Computed values

Crystal	Symmetry	Case	Theory	Remark	Result
F₄₈LaV₁₅	R3̄	-	HSE06	the magnetic order is undecided	largest local moment 1.55 μ_B; saturation magnetic polarisation J_s 0.34 T; energy advantage of parallel spin alignment over the best alternative arrangement -1 meV per magnetic atom
Cr₃GaW₂	P6₃/mmc	-	revTPSS	-	net magnetic moment μ 0.00 μ_B/atom
Hg₅Pd₄Sb	Cmmm	-	r2SCAN	-	K_0 83 GPa
BiO2	Pna21	-	HSE06 with spin-orbit coupling	-	E_g^dir − E_g (HSE06+SOC) 0.04 eV
BaClF₁₅Pd₇	Pm	(110) surface plane	r2SCAN	-	E_surf 0.48 J/m^2
Nb₂S	P6₃/mmc	(112̄0) surface plane	r2SCAN+D4	perhaps lowered by a distortion	E_surf 1.77 J/m^2
Ba₂₃CuO₃₀Sr₆	P1	-	PBE0	-	volume per atom 20.2 Å³/atom
PbCu16Mg8Si7Se24S8	Cm	-	r2SCANh	-	net magnetic moment μ 0.00 μ_B/atom